Q: What does DFT (r2SCAN) give for orthorhombic CuMnSnSe$_{4}$ (space group Imma)?
A: The average QTAIM atomic volume of Cu is 15.6 Å^3, the average QTAIM atomic volume of Mn is 11.5 Å^3, the average QTAIM atomic volume of Sn is 16.9 Å^3 and the average QTAIM atomic volume of Se is 28.3 Å^3.

Task: estimate the DFT (r2SCAN) result for orthorhombic BaCu$_{2}$SiS$_{4}$ (space group I222).
Answer: average QTAIM atomic volume of Ba 26.9 Å^3, average QTAIM atomic volume of Cu 16.3 Å^3, average QTAIM atomic volume of Si 5.8 Å^3 and average QTAIM atomic volume of S 28.3 Å^3

Task: estimate the DFT (r2SCAN) result for trigonal Ba$_{3}$Pb$_{2}$ThO$_{9}$ (space group P-3m1).
Answer: average QTAIM atomic volume of Ba 24.8 Å^3, average QTAIM atomic volume of Pb 13.2 Å^3, average QTAIM atomic volume of Th 17.0 Å^3 and average QTAIM atomic volume of O 15.0 Å^3

Task: estimate the DFT (r2SCAN) result for orthorhombic ThTcAl (space group Pnma).
Answer: average QTAIM atomic volume of Th 23.7 Å^3, average QTAIM atomic volume of Tc 26.9 Å^3 and average QTAIM atomic volume of Al 11.7 Å^3

Task: estimate the DFT (r2SCAN) result for rhombohedral Li$_{10}$Se$_{4}$S (space group R-3m).
Answer: average QTAIM atomic volume of Li 3.7 Å^3, average QTAIM atomic volume of Se 45.4 Å^3 and average QTAIM atomic volume of S 41.9 Å^3

Task: estimate the DFT (r2SCAN) result for orthorhombic Fe$_{2}$Pd$_{6}$Ga (space group Fmmm).
Answer: average QTAIM atomic volume of Fe 10.2 Å^3, average QTAIM atomic volume of Pd 16.3 Å^3 and average QTAIM atomic volume of Ga 11.2 Å^3

Q: What does DFT (r2SCAN) give for orthorhombic Ag$_{7}$Zn$_{2}$GaSn$_{2}$ (space group Cmmm)?
A: The average QTAIM atomic volume of Ag is 18.6 Å^3, the average QTAIM atomic volume of Zn is 15.4 Å^3, the average QTAIM atomic volume of Ga is 16.0 Å^3 and the average QTAIM atomic volume of Sn is 22.2 Å^3.

Task: estimate the DFT (r2SCAN) result for Na2Tl3OsO6 (space group C2/m).
Answer: average QTAIM atomic volume of Na 8.6 Å^3, average QTAIM atomic volume of Tl 23.8 Å^3, average QTAIM atomic volume of Os 9.8 Å^3 and average QTAIM atomic volume of O 14.0 Å^3

Q: What does r2SCAN+U give for rhombohedral Rb$_{2}$MnU$_{3}$O$_{12}$ (space group R-3m)?
A: The average QTAIM atomic volume of Rb is 30.9 Å^3, the average QTAIM atomic volume of Mn is 6.6 Å^3, the average QTAIM atomic volume of U is 14.2 Å^3 and the average QTAIM atomic volume of O is 16.2 Å^3.

Task: estimate the r2SCAN+rVV10 result for rhombohedral Na$_{3}$Tl$_{3}$CaCl$_{8}$ (space group R-3m).
Answer: average QTAIM atomic volume of Na 9.2 Å^3, average QTAIM atomic volume of Tl 31.3 Å^3, average QTAIM atomic volume of Ca 12.9 Å^3 and average QTAIM atomic volume of Cl 33.7 Å^3

Q: What does DFT (r2SCAN) give for rhombohedral YMgPd$_{4}$Zn$_{2}$ (space group R-3m)?
A: The average QTAIM atomic volume of Y is 14.1 Å^3, the average QTAIM atomic volume of Mg is 5.3 Å^3, the average QTAIM atomic volume of Pd is 21.0 Å^3 and the average QTAIM atomic volume of Zn is 13.7 Å^3.

Task: estimate the r2SCAN+rVV10 result for triclinic C$_{16}$H$_{17}$BrClNO$_{2}$ (space group P-1).
Answer: average QTAIM atomic volume of C 9.2 Å^3, average QTAIM atomic volume of H 6.3 Å^3, average QTAIM atomic volume of O 16.8 Å^3, average QTAIM atomic volume of N 10.7 Å^3, average QTAIM atomic volume of Br 38.5 Å^3 and average QTAIM atomic volume of Cl 27.4 Å^3

Q: What does DFT (r2SCAN) give for monoclinic Zr$_{3}$Ti$_{2}$Co$_{4}$ (space group C2/m)?
A: The average QTAIM atomic volume of Zr is 15.3 Å^3, the average QTAIM atomic volume of Ti is 11.3 Å^3 and the average QTAIM atomic volume of Co is 18.7 Å^3.

Q: What does DFT (r2SCAN) give for Cr2Te3 (space group P-31c)?
A: The average QTAIM atomic volume of Cr is 12.4 Å^3 and the average QTAIM atomic volume of Te is 34.6 Å^3.

Q: What does DFT (r2SCAN) give for tetragonal LaCoCuGa$_{2}$ (space group P4/nmm)?
A: The average QTAIM atomic volume of La is 21.5 Å^3, the average QTAIM atomic volume of Co is 16.5 Å^3, the average QTAIM atomic volume of Cu is 16.4 Å^3 and the average QTAIM atomic volume of Ga is 17.8 Å^3.

Task: estimate the r2SCAN+rVV10 result for monoclinic CdPdBr$_{5}$ (space group C2/c).
Answer: average QTAIM atomic volume of Cd 18.5 Å^3, average QTAIM atomic volume of Pd 15.5 Å^3 and average QTAIM atomic volume of Br 32.2 Å^3

Task: estimate the r2SCAN+rVV10 result for Tl2U3Te6 (space group C2/m).
Answer: average QTAIM atomic volume of Tl 32.6 Å^3, average QTAIM atomic volume of U 23.8 Å^3 and average QTAIM atomic volume of Te 45.0 Å^3

Q: What does r2SCAN+rVV10 give for C18H12ClCu2N4O2 (space group Ama2)?
A: The average QTAIM atomic volume of Cu is 13.8 Å^3, the average QTAIM atomic volume of C is 9.7 Å^3, the average QTAIM atomic volume of O is 15.9 Å^3, the average QTAIM atomic volume of N is 12.4 Å^3, the average QTAIM atomic volume of H is 5.9 Å^3 and the average QTAIM atomic volume of Cl is 34.5 Å^3.

Task: estimate the DFT (r2SCAN) result for monoclinic Ba$_{3}$Mg$_{2}$Ag$_{4}$ (space group C2/m).
Answer: average QTAIM atomic volume of Ba 31.0 Å^3, average QTAIM atomic volume of Mg 14.3 Å^3 and average QTAIM atomic volume of Ag 38.9 Å^3

Task: estimate the r2SCAN+rVV10 result for trigonal Cr$_{2}$GeTe$_{6}$ (space group P-31m).
Answer: average QTAIM atomic volume of Cr 12.2 Å^3, average QTAIM atomic volume of Ge 19.1 Å^3 and average QTAIM atomic volume of Te 32.2 Å^3

Task: estimate the DFT (r2SCAN) result for cubic Sr$_{2}$CuTaO$_{6}$ (space group Fm-3m).
Answer: average QTAIM atomic volume of Sr 15.7 Å^3, average QTAIM atomic volume of Cu 7.3 Å^3, average QTAIM atomic volume of Ta 8.7 Å^3 and average QTAIM atomic volume of O 12.4 Å^3

Task: estimate the r2SCAN+rVV10 result for orthorhombic La$_{2}$AuGaTe$_{5}$ (space group Cmc2$_{1}$).
Answer: average QTAIM atomic volume of La 23.3 Å^3, average QTAIM atomic volume of Au 25.6 Å^3, average QTAIM atomic volume of Ga 17.1 Å^3 and average QTAIM atomic volume of Te 37.8 Å^3

Q: What does DFT (r2SCAN) give for rhombohedral Cu$_{3}$PuSe$_{3}$ (space group R-3)?
A: The average QTAIM atomic volume of Cu is 14.0 Å^3, the average QTAIM atomic volume of Pu is 20.8 Å^3 and the average QTAIM atomic volume of Se is 26.6 Å^3.

Task: estimate the DFT (r2SCAN) result for monoclinic Y$_{2}$Zn$_{6}$Al (space group C2/m).
Answer: average QTAIM atomic volume of Y 16.4 Å^3, average QTAIM atomic volume of Zn 18.7 Å^3 and average QTAIM atomic volume of Al 15.2 Å^3